DFT results

When the (100) surface of GeSiO4 [Cmmm] (6.1 Å film) is calculated with DFT-PBEsol, the electron affinity is 4.9 eV.

We ran DFT-r2SCAN on a (001) thin film of HfO2 (hafnium dioxide) (roughly 8 angstroms thick) and found that its ionization energy is 7.6 eV.

We ran DFT-PBE on the (1 1 0) facet of TiSnS4 [Imma, No. 74] (7.6-Å-thick slab) and found that its electron affinity is 5.6 eV.

We ran DFT-PBE on the (1 0 0) facet of Cd3STe2 [I-4m2, No. 119] (9.1-Å-thick slab) and found that its mean distance to the nearest neighbour is 2.679 Å, its distance between the film's outermost nuclei is 7.382 Å and its shortest distance between two atoms is 2.513 Å.

When 3R-calcium disilicide is calculated with WC, the density of states within about 0.2 eV of the Fermi level is 0.286 states/eV per atom and the mean Fermi velocity is 4.046 10⁵ m/s.

When Mg3ZnO4 [C2/m, No. 12] is calculated with DFT-PBE, the volume is 10 Å³ per atom.

When a Pb dopant on an Al site (site 1 of 3) in GaAlAs2 [P1, No. 1] (1-in-6 replacement) is calculated with revTPSS (remark: doubtful: it includes the strain energy of another functional's geometry), the substitution energy is 2.2 eV.

When the (0 1 0) facet of CaBi2 [Cmcm, No. 63] (8.4-Å-thick slab) is calculated with DFT-PBE (remark: doubtful: it includes the strain energy of another functional's geometry), the surface energy is 0.5 J/m².